| crystal | space group | case | functional | remark | result |
|---|---|---|---|---|---|
| Ta3W2Mo | Cmmm | Ag substituting for Mo, 16.7% Ag | HSEsol | - | DOS within ~0.4 eV of E<sub>F</sub> 0.542 states/eV per atom |
| ZrPtSSe3 | - | Sn substituting for Zr in a sheet, 1 in 6 | r²SCAN | doubtful | electron affinity (EA) 4.9 eV |